Within r²SCAN, LaRu2Si2 (space group I4/mmm) is found to have an atomic volume of 17.9 Å³ per atom. Within r2SCAN+D4, YBi<sub>2</sub>O<sub>4</sub>I (space group P4/mmm) is found to have a net magnetization of 0.00 μB/atom. beta-GeSe<sub>2</sub> was studied in optB86b-vdW, where its theoretical density equals 4.40 g cm⁻³ and its energy relative to competing phases equals -8 meV/atom. Measurements on it find a density of 4.39 g/cm³ (layered, α-GeS2 type). Within r2SCAN+D4, CdSb<sub>2</sub>O<sub>4</sub> (space group P2<sub>1</sub>/m) is found to have an enthalpy of formation of -1.41 eV/atom. Within HSE, PbTa<sub>2</sub>O<sub>6</sub> (space group Amm2) is found to have a theoretical smallest valence-to-conduction band separation at the same k-point of 3.99 eV. Zn2GaSe3I (space group P1) was studied in HSE, where its theoretical smallest valence-to-conduction band separation at the same k-point equals 2.55 eV. W2Se3S (space group P21/m) was studied in r2SCAN+rVV10, where its theoretical density equals 8.77 g cm⁻³, its energy relative to competing phases equals 4 meV/atom and its cohesive energy (E<sub>coh</sub>) equals 5.35 eV/atom. Within PBEsol, Si: the Si(001) surface with 1 P and 1 H added, and 3 Si removed, structure 78a1ce is found to have an E − E<sub>start</sub> of -2.22 eV. Cs2LiRhI6 (space group P-3m1) was studied in r2SCAN+rVV10, where its net magnetization equals 0.00 μB/atom. Y<sub>2</sub>PoO<sub>2</sub> (space group I4/mmm) was studied in derived from a search for surface states (r2SCAN), where its surface-to-bulk band gap ratio (semilocal DFT) equals 94 %. Within r²SCAN, NaGaF4 (space group C2/m) is found to have an enthalpy of formation of -2.94 eV/atom. Within GGA-PBE, the H<sub>3</sub>CO-Si(O)(O)-O-Si-F dimer structure is found to have a strain plus steric repulsion energy of 0.21 eV per dimer and an ionization energy of 4.72 eV. LaBiCl<sub>6</sub> (space group P-6) was studied in r2SCAN+rVV10, where its theoretical density equals 4.54 g cm⁻³, its energy relative to competing phases equals 9 meV/atom and its cohesive energy (E<sub>coh</sub>) equals 3.87 eV/atom. Within r2SCAN (on a learned potential's structures, which DFT didn't relax again where its forces were small, with any size correction from that potential's own relaxations), Na<sub>3</sub>O(NO<sub>2</sub>) (space group P-42<sub>1</sub>m) is found to have a Na vacancy migration barrier of 0.43 eV. Within RPBE with the computational hydrogen electrode, Pt/Rh/Ru(0001) under −1.2% strain is found to have an ORR overpotential η<sub>ORR</sub> of 0.554 V and a hydrogen evolution reaction (HER) overpotential of 0.14 V. Within r2SCAN, averaged at 300 K, vacancy-ordered double perovskite Cs<sub>2</sub>ZrBr<sub>6</sub> is found to have an average hole effective mass of 1.69 m₀.